Calculated properties

formula & symmetry & case & functional & remark & result \\
\hline
RbSmO$_{2}$ & R-3m & vanadium at the samarium position, in the growth that favours it most & r²SCAN with HSE06 band edges & further charges may be stable & formation energy (charge +2, Fermi level at VBM) -3.00 eV; formation energy (charge +1, Fermi level at VBM) -0.32 eV; formation energy (charge 0, Fermi level at VBM) 2.84 eV; formation energy (charge -1, Fermi level at VBM) 6.58 eV \\
As$_{2}$TeSe$_{2}$ & C2/m & - & r²SCAN + SOC & The undoped crystal's own electrons and holes change the coefficient by 10 μV/K or more up to 10¹⁸ per cm³ at 600 K and up to 10¹⁹ at 900 K, and the second set's often at heavier doping and lower temperature too. Those values, of which some even have their sign reversed, hang on the gap, and on giving electrons and holes the same relaxation time. r2SCAN usually makes a gap too narrow. HSE06 gives these bands a gap of 0.91 eV & undoped σ/τ along the least conducting axis at room temperature 1.4e-06 ×10¹⁸ per Ω m s \\
CaSb$_{2}$Te$_{4}$ & R-3m & holes & HSE06 + SOC & - & Seebeck coefficient at 900 K and a carrier concentration of 1e+18 cm⁻³ 63 μV K⁻¹ \\
rhombohedral lanthanum aluminium oxide & - & Hf$_{\mathrm{Al}}$-Hf$_{\mathrm{Al}}$ pair & PBE0 & the host may rearrange around Hf_Al–Hf_Al(-1); the host may rearrange around Hf_Al–Hf_Al(-2); at or just beyond a band edge in HSE06 & (1-/2-) charge transition level above the VBM 5.89 eV; (1-/2-) charge transition level below the CBM 0.31 eV \\